DFT results

Formula	Space group	System	Theory	Remark	Result
breakdown of CF₃C(O)CC(CF₃)O already adsorbed on iridium (100) into CC(CF₃)O* and CF₃CO*	-	-	harmonic transition-state theory on rev-vdW-DF2	this method missed its lab check on barriers	log10(k_1/s⁻¹), forward step, T = 200 °C 3.0; log10(k_1/s⁻¹), forward step, T = 300 °C 4.7; log10(k_1/s⁻¹), forward step, T = 400 °C 6.0; log10 of the reverse rate constant in s⁻¹ at 300 °C, per site at unit coverages 2.1
amorphous InGaZnO₄ with a surface OH density of 6.9 nm⁻²	-	band of the bend of OH bonded to Ga and Ti (the higher in wavenumber of 2 such; one mode per cell) at the reacting site after the step O-H* + TiCl4 → O-TiCl3* + HCl, 1.2 nm² supercell	DFT (PBEsol)	not checked against measurements; one small patch, and a learned potential made the glass; the product may have lower forms; rough, from few k-points	infrared intensity per cell, sum of the two in-plane polarizations 310 km/mol
(101)-oriented alpha-cristobalite SiO₂ with 4.9 Q3 Si-OH surface sites per nm²	-	band of the O-H stretch of weakly hydrogen-bonded OH bonded to Si (the higher in wavenumber of 2 such; 2 modes per cell) at the reacting site after the step Sn-O-H* + HfCl4 → Sn-O-HfCl3* + HCl (earlier: SnCl4 binds at O-H and loses Cl as HCl, then H2O replaces the grafted group's Cl with OH, releasing HCl (three times)), 1.6 nm² supercell	DFT (PBEsol)	not checked against measurements; the product may have lower forms	out-of-plane IR intensity per cell 19 km/mol
amorphous In-Zn-O with In:Zn = 1:2	-	O atom (bonded to 2 In and 2 Zn; 3.47 Å from the defect) at an O vacancy (charge +2; the missing O was bonded to 2 In and 2 Zn; nearest metals Zn at 2.2 Å, In at 2.5 Å, In at 2.6 Å, Zn at 2.7 Å and Zn at 3.1 Å)	r2SCAN meta-GGA	not checked against measurements; a learned potential made the glass; without the cell's charged background, about 0.2 eV higher per unit of positive charge; with the core hole its sign may differ	O 1s XPS binding energy shift (initial-state approximation) referenced to the mean of all O sites in the defect-free film -0.01 eV; initial-state O 1s core-level binding energy shift relative to the same atom in the defect-free structure 0.05 eV
GaN	-	nearest-neighbor Mn_Ga–Sc_Ga pair, q = +1, S = 3/2, approximate Cs symmetry	r²SCAN on HSE06 geometries	-	integrated spin density summed over all Ga sites 0.12 electrons; integrated spin density summed over all Mn sites 2.85 electrons; integrated spin density summed over all N sites 0.02 electrons; integrated spin density summed over all Sc sites 0.01 electrons
4H-SiC	P63mc	As on Si's site next to vanadium (V, which isn't a vacancy) on Si's site, on the hexagonal site of Si and the quasi-cubic site of Si, net spin 0 μB at charge +2 and 1 μB at charge +1	HSE06 hybrid DFT	the pair isn't bound at some charges	charge-state transition level (2+/+) referenced to the VBM 0.56 eV; charge-state transition level (2+/+) under the CBM 2.58 eV
amorphous In-Zn-O with In:Zn = 5:1	-	In atom (bonded to 5 O; to 4 O without the defect; 2.99 Å from the defect) at an O vacancy (charge +2; the missing O was bonded to 3 In; nearest metals In at 2.3 Å, In at 2.5 Å, In at 3.0 Å, In at 3.6 Å and In at 3.7 Å)	HSE06 on r²SCAN geometries	such values missed their lab check, which had only other elements; a learned potential made the glass; includes a lasting rearrangement of the glass	¹¹⁵In quadrupolar coupling constant C_Q -305 MHz
orthorhombic Sb₂S₃	-	I_S defect, substitutional on Wyckoff site 4c, surrounded by 3 antimony atoms at a mean 2.63 Å, atoms taken from and returned to the pure elements	rev-vdW-DF2 with HSE06 band edges	not checked against measurements	formation energy with the Fermi level at midgap 0.29 eV; most stable charge state with the Fermi level at midgap 1 e